According to harmonic transition-state theory on optB88-vdW//rev-vdW-DF2, N2H4* → 2 NH2* on O-precovered Ru(0001) (11.8 O/nm²) (1.02 nm² cell) (remark: the same calculation in rev-vdW-DF2 missed its lab check on clean surfaces' barriers; the layer rearranges into a higher form than its reference, and a lower one may exist; any barrier to entering the layer is left out) has a log10 of the reaction probability per collision from the gas (300 °C, if the layer doesn't block it) of -0.1. At the harmonic transition-state theory on r2SCAN+rVV10//rev-vdW-DF2 level, the reaction Mo(PhEt)2* → Mo(cyclo[C(CHCH3)CHCHCHCHCH])(PhEt)* + H* on Mo(110) precovered with 0.6 PhEt per nm² (1.75 nm² cell, PhEt: ethylbenzene) (remark: the same calculation in rev-vdW-DF2 missed its lab check on clean surfaces' barriers; any barrier to entering the layer is left out; may be too fast, as any rise to the separated fragments isn't counted) shows a log10 of the reaction probability per collision from the gas (300 °C, if the layer doesn't block it) of 0.0.